Simulation summary

1. bare Al(111), surface Al atom (bonded to 8 Al, and to C of the adsorbate; 0.1 Å below the adsorbate-free surface's top heavy atom; one of 3 alike) beside reacted hexafluorobutadiene (split into 2 × F (on Al) and C4F4 (on Al)), coverage 0.91 per nm²: RPBE ΔSCF on r2SCAN+rVV10 geometries (remark: its lab check passed, but had no case like this; other products may be lower) core-level Al 2p3/2 binding energy (from the Fermi level, calibrated to one measured line) 72.62 eV, core-level Al 2p3/2 binding-energy shift (relative to the substrate's own line) -0.02 eV